According to rSCAN, WAu4 in I4/m has a density of electronic states g(E) within roughly 0.4 eV on either side of the Fermi level of 0.887 states/eV per atom.
According to HISS, a thin (100)-oriented layer of Ni5Pt2Fe2 (approximately 12 Å thick, indexed in the ordered unit cell, with Pd on the outermost Ni sites) has a density of electronic states g(E) within roughly 0.2 eV on either side of the Fermi level of 0.280 states/eV per atom, a DOS spin polarization near EF of -5.68 % and a maximum atom-resolved spin moment of 3.332 μB.